DFT results

| compound | system | method | remark | quadrupole coupling C_Q of ⁶⁷Zn [MHz] |
|---|---|---|---|---|
| a-InGaZnO (In:Ga:Zn = 5:1:6) | Zn atom (bonded to 4 O; 2.70 Å from the defect) at interstitial H (charge +1; as a hydroxyl; nearest metals Zn at 2.5 Å, In at 2.5 Å, Ga at 2.6 Å, Zn at 2.7 Å and Zn at 3.0 Å) | LAK on r2SCAN geometries | such values missed their lab check; a learned potential made the glass; includes a lasting rearrangement of the glass | 32.0 |
| amorphous In-Zn oxide (In:Zn = 1:5) | Zn atom (bonded to 4 O at 1.93 to 2.05 Å), defect-free, quenched sample 1 | r2SCAN with semicore states | such values missed their lab check; a learned potential made the glass | 19.6 |